| compound | system | theory | remark | ¹⁷O Fermi contact term [MHz] | ¹⁷O dipolar hyperfine coupling T (A∥ = a_iso + 2T) [MHz] |
|---|---|---|---|---|---|
| α-quartz silica | pair made of N replacing O and Mg replacing Si, charge 0, spin 1/2, about C1 symmetry, nucleus: O with 2 Si at 1.60 to 1.62 Å, 2.76 Å from the atom with the most spin | r²SCAN on HSE06 geometries | in a test radical the isotropic part was over 25% off the all-electron value | -10.8 | -2.73 |